With harmonic transition-state theory on RPBE//rev-vdW-DF2, we obtain for the reaction SiH3Cl* → SiH2Cl* + H* on Si-terminated NiSi2(111) precovered with 5.2 CH2CHCH2 per nm² (1.15 nm² cell) (remark: the layer has a lower arrangement that the search missed; the surface itself rearranges; the layer rearranges into a higher form than its reference, and a lower one may exist; the search may have missed a lower arrangement of the layer) a log10 of the reaction probability per collision from the gas (300 °C, if the layer doesn't block it) of -24.6. With r2SCAN+rVV10, we obtain for C2H6 on unpassivated, bare Ti(0001) (adsorbed without dissociation, 0.84/nm²) (remark: the slab's magnetism is unchecked; the slab's magnetism is probably much exaggerated) a deformation energy of the surface of 0.03 eV, a deformation energy of the adsorbate of 0.01 eV, an interaction energy of the deformed adsorbate and surface of -0.27 eV and a nonlocal dispersion term of the adsorption energy of -0.17 eV. Calculations on gaseous PH2(SiH3) (name: (silyl)phosphine) with G0W0@ωB97X-D3(BJ)//ωB97X-D3(BJ) (remark: not checked against measurements) yield a binding energy of occupied level 7 (counted from the highest, with levels of like energy grouped) of 20.8 eV. With r²SCAN, we obtain for a H–F defect pair (H_i–F_O) in cubic scandium sesquioxide (space group Ia-3, cubic) (defect charge -1, C1 point symmetry) a bond length H-Sc (the shortest at the defect, 80-site cell, one k-point) of 1.956 Å, a bond length F-Sc (the shortest at the defect, 80-site cell, one k-point) of 2.183 Å and a net spin moment of 1 μB. With HSE06+D3(BJ)//r2SCAN+rVV10, we obtain for a 2-atom Re cluster on bare GaAs(110) (lowest form found, unreacted with the surface) (remark: the same calculation in r2SCAN+rVV10 missed its lab check; may include a change of the surface itself; an atom lies within the surface; rests on an intact structure that is metastable against reacting with the surface; the flat form isn't level) a binding energy per atom against isolated adatoms (positive if bound) of 0.71 eV, an energy to detach one atom as an isolated adatom of 1.42 eV and a binding energy per atom against free atoms (positive if bound) of 4.16 eV. With r²SCAN, we obtain for an H atom (neighbours Zn at 1.60 Å (which has 4 O), Zn at 1.68 Å (2 O); nearest O at 2.60 and 2.82 Å) at an O vacancy holding one H (charge -1; as H on metal; the missing O was bonded to 2 In and 2 Zn; nearest metals Zn at 1.7 Å, Zn at 1.9 Å, In at 2.4 Å, Zn at 2.5 Å and Ga at 3.2 Å) in amorphous indium gallium zinc oxide with an atomic ratio of In:Ga:Zn = 3:1:1 (remark: such values missed their lab check, which had only other elements; a learned potential made the glass; it may ionize in a larger cell; metals trap two of the electrons, and in HSE06 such forms are almost never as stable as charge +1; includes a lasting rearrangement of the glass) a quadrupole coupling C_Q of ²H of 0.100 MHz and a field-gradient asymmetry η of 0.06. Calculations on one impact of a neutral 25 eV Cl atom on rearranged NH2/NH-functionalized a-Si3N4 surface (incident at 90° to the surface plane, undeflected path 1.12 Å from N and 0.41 Å from Si, respectively 4.2 and 5.2 Å beneath the highest host atom, depth positive below that atom, target temperature 0 K) with r2SCAN molecular dynamics (remark: one trajectory, not a mean; a learned potential made the glass) yield a kinetic energy of the projectile (at 0.8 fs) of 25.55 eV, a kinetic energy of the projectile (at 6.1 fs) of 25.64 eV, a kinetic energy of the projectile (at 11.4 fs) of 25.63 eV, a kinetic energy of the projectile (at 16.8 fs) of 25.45 eV, a kinetic energy of the projectile (at 22.1 fs) of 25.27 eV and a kinetic energy of the projectile (at 27.5 fs) of 24.83 eV. Calculations on Cl trapped at a vacancy of Mo in MoP (space group P-6m2) with PBEsol on rescaled r2SCAN geometries (remark: not checked against measurements) yield a log10 of the vacancies per host atom needed to trap half of the Cl (100 °C) of -51.3, a log10 of the vacancies per host atom needed to trap half of the Cl (400 °C) of -28.9 and a log10 of the vacancies per host atom needed to trap half of the Cl (800 °C) of -18.5.